First-principles data

Calculations on BAs (space group F-43m) doped with Si to 2.3×10²¹ cm⁻³ (6.25% substitution of As) (periodic array of neutral dopants, at the undoped r2SCAN lattice, no spin-orbit coupling) with HSE06 on r2SCAN geometries (remark: not checked against measurements) yield a M_rms·V_cell for dopant scattering of holes (q = 0.93 Å⁻¹, states 0.52 eV from Ev) of 62 eV Å³. Calculations on Be-doped SiGe (F-43m, 3.7×10²⁰ cm⁻³, 1.56% of Ge sites substituted) (ordered alloy, periodic array of neutral dopants, at the undoped r2SCAN lattice, no spin-orbit coupling) with TASK on r2SCAN geometries (remark: not checked against measurements) yield a M_rms·V_cell for dopant scattering of holes (q = 0.49 Å⁻¹, states 0.26 eV from Ev) of 72 eV Å³. Calculations on SiGe (space group F-43m) doped with Mg to 1.5×10²¹ cm⁻³ (6.25% substitution of Ge) (ordered alloy, periodic array of neutral dopants, at the undoped r2SCAN lattice, no spin-orbit coupling) with LAK on r2SCAN geometries (remark: not checked against measurements) yield a M_rms·V_cell for dopant scattering of holes (q = 0.80 Å⁻¹, states 0.36 eV from Ev) of 220 eV Å³. With LAK on r2SCAN geometries, we obtain for Zn-doped GaSb (F-43m, 2.7×10²⁰ cm⁻³, 1.56% of Ga sites substituted) (periodic array of neutral dopants, at the undoped r2SCAN+rVV10 lattice, no spin-orbit coupling) (remark: not checked against measurements) a M_rms·V_cell for dopant scattering of holes (q = 0.45 Å⁻¹, states 0.22 eV from Ev) of 46 eV Å³. Calculations on γ-InSe in space group R3m with Cd on 2% of its In sites, N(Cd) = 3.4×10²⁰ cm⁻³ (bulk layered crystal, periodic array of neutral dopants, site beside 3 Se and 1 In (in its layer's upper half, along z), at the undoped r2SCAN+rVV10 lattice, site symmetry 3m, no spin-orbit coupling) with LAK on r2SCAN+rVV10 geometries (remark: not checked against measurements; another form is close in energy, and other methods may prefer it) yield a M_rms·V_cell for dopant scattering of holes (q = 0.62 Å⁻¹, states 0.27 eV from Ev) of 110 eV Å³.